DFT results

Calculations on the (110) surface of Ag3PTe4 (Pmn21) (11.3 Å film) with HISS (remark: doubtful: it includes the strain energy of another functional's geometry) yield a surface energy γ of 0.11 J/m2.